DFT results

PET-OMat-S (machine-learned potential) run on Mo1 N2 Nb1 [P3̄m1, #164] finished: lowest optical phonon at the zone centre (negative if imaginary) = 160.5 cm⁻¹
GGA-PBEsol run on Al5 Co4 Ni1 [P4/mmm, #123] finished: bulk modulus = 189 GPa
GGA-PBEsol run on L12 VPd₃ finished: net magnetic moment = 0.31 μB per atom
HISS run on Mn6 S1 Te5 [R3, #146], +0.8% axial strain in the [112̄0] direction finished: computed smallest direct gap = 2.025 eV, largest spin moment on one atom = 4.625 μB
SevenNet-l3i5 (machine-learned potential) run on α-AgGaO₂, under biaxial strain of +2.25% in the (0001) plane finished: energy relative to the unstrained cell = 9.264 meV/atom, mean in-plane stress, positive in tension = 5.040 GPa
HISS run on Cu3Au-type Ni₃In, +1.8% shear deformation between [110] and [001] (remark: doubtful) finished: energy relative to the unstrained cell = -202.5 meV/atom, shear stress = 1.382 GPa
GGA-PBEsol run on Al5 As3 P1 Sb1 [C222, #21], ordering with C2 symmetry, 40% of pairs unlike finished: bulk modulus = 70 GPa
r²SCAN run on S3 Se1 Sn1 V1 [Ima2, #46] finished: net magnetic moment = 0.19 μB per atom